Computed values

crystal, space group, case, experiment, theory, remark, result
In2Al5P5As2, R3m, -, -, MACE-MPA-0 (machine-learned potential), without LO-TO splitting, highest zone-center phonon 424 cm⁻¹
W3ZrS8, P-6m2, in the unit cell of W3VS8, -, r²SCAN+D3(BJ), -, calculated band gap 0.00 eV
Ir5Cu, P4/mmm, -, -, optPBE-vdW, -, density of states within about 0.2 eV of the Fermi level 1.008 states/eV per atom; shear modulus (Hill average) 157.2 GPa; Young's modulus (Hill average) 397.2 GPa; elastic constant C11 548.9 GPa; elastic constant C12 144.8 GPa; elastic constant C13 193.4 GPa
Cs2TlCl5, I4mm, "[110] axis strained by +1.5%, remaining dimensions unchanged", -, WC, -, calculated smallest direct gap 2.596 eV
GeSe2, I-42d, biaxially strained by +2.4% in the (001) plane, unstrained GeSe2 (P21/c): band gap 2.5 eV (crystalline), evGW@r²SCAN, -, calculated smallest direct gap 3.549 eV
CsRbCaH4, Cmcm, -, -, AM05, -, shear modulus (Hill average) 11.85 GPa; Young's modulus (Hill average) 28.48 GPa; Poisson's ratio (Hill average) 0.202; longitudinal speed of sound in a polycrystal 3.383 km/s; transverse speed of sound in a polycrystal 2.067 km/s
In3GaAl6As6Sb4, C2, "[100] axis strained by +2%, remaining dimensions unchanged", -, GLLB-SC, -, calculated band gap 1.24 eV
Fe5BGe2, I4/mcm, in the unit cell of Fe5BSi2, -, DFT-r2SCAN, -, magnetic moment 1.32 μB per atom